Simulation summary

Compound	Symmetry	System	Theory	Electronic density of states near the Fermi level (within about 0.4 eV) [states/eV per atom]
SrMg8Zn4	C2/m	neutral Mg vacancy (12-fold site), 26-atom cell	MS-PBEl	0.402
Pd2Si	P31m, #157	silicon-site indium (site 2 of 2), 1 in 9	r2SCAN	0.246